| Compound | Space group | Theory | Result |
|---|---|---|---|
| Ba5CaMg4 | P4/mmm | r²SCAN | plasma frequency 2.87 eV; rms Fermi velocity 4.09 ×10⁵ m/s; resistivity times mean free path 25.4 ×10⁻¹⁶ Ω m²; lowest plasma frequency 2.13 eV; highest plasma frequency 3.18 eV; resistivity times mean free path along best axis 20.4 ×10⁻¹⁶ Ω m² |
| Ca2YCu4Ge4 | #71 | r²SCAN | elastic constant (C11) 170 GPa; elastic constant (C12) 55.6 GPa; elastic constant (C13) 41.5 GPa; elastic constant (C22) 167 GPa; elastic constant (C23) 48.7 GPa; elastic constant (C33) 164 GPa |